formula, space group, case, theory, result
K2NiF4-type SnBa2O4, -, "+2% uniaxial strain along [110], other dimensions held", GLLB-SC, calculated band gap 5.1 eV
SrNiSi2, R-3m, -, DFT (r2SCAN), lattice constant a 3.909 Å; lattice constant c 17.16 Å; density 4.441 g/cm³; mean distance to the nearest neighbour 2.551 Å